Calculated properties

Calculations on monoclinic AgZnHgGaS2Se2 (space group Cm, monoclinic) with PBEsol+D3 (remark: doubtful: it includes the strain energy of another functional's geometry) yield a mixing energy relative to AgHg2GaS2Se2 and AgZn2GaS2Se2 in the Cm structure of 6.262 meV atom⁻¹.